Ga incorporated on the Co sublattice (Ga_{Co}) in cobalt hafnium silicide Co2HfSi2 (I4/mmm, tetragonal) (1 in 10) was studied in BLYP (remark: doubtful: it includes the strain energy of another functional's geometry), where its substitution energy equals 2.20 eV.

Within HSE06, Pb incorporated on the Ag sublattice (Pb_{Ag}) in Y4Ag intermetallic (I4/m, tetragonal) (1 in 5) is found to have a substitution energy of -0.75 eV.

Within GGA-PBEsol, Li incorporated on the Ga sublattice (Li_{Ga}) in V6IrGa intermetallic (Pm-3, cubic) (1 in 4) is found to have a substitution energy of 2.44 eV.

Within r²SCAN, In incorporated on the Al sublattice (In_{Al}) (site 1 of 6) in RuCu3Al6 intermetallic (P3m1, trigonal) (1 in 18) is found to have a substitution energy of 0.67 eV.

Tl incorporated on the Al sublattice (Tl_{Al}) (site 1 of 5) in indium gallium aluminum arsenide InGa2Al5As8 (Cm, monoclinic) (1 in 10) was studied in r²SCAN, where its substitution energy equals 1.56 eV.

Nb incorporated on the Ti sublattice (Nb_{Ti}) in magnesium titanium iridium boride Mg2TiIr5B2 (P4/mbm, tetragonal) (1 in 4) was studied in r²SCAN (remark: doubtful), where its substitution energy equals 1.06 eV.

Au incorporated on the Pd sublattice (Au_{Pd}) in B20 AlPd (1 in 16) was studied in LDA (remark: doubtful: it includes the strain energy of another functional's geometry), where its substitution energy equals 0.67 eV.

Within r2SCAN+D3(BJ), Bi incorporated on the Se sublattice (Bi_{Se}) (site 3 of 4) in 4Ha-tantalum diselenide (1 in 24) is found to have a substitution energy of 2.40 eV.